First-principles data

With PBEsol on HSE06 geometries, we obtain for a S_O-Hf_Si pair in α-quartz silicon(IV) oxide (charge +1, spin 1/2, about C1 symmetry, nucleus: O with 1 Si at 1.61 Å and 1 Hf at 1.93 Å, 2.81 Å from the atom with the most spin) an isotropic ¹⁷O HFCC of -14.8 MHz, an A_dip(¹⁷O) (A∥ = A_iso + 2A_dip) of -7.76 MHz, a ¹⁷O quadrupolar coupling constant CQ of -2.49 MHz and an atomic spin population (Voronoi partitioning) of 0.051 electrons.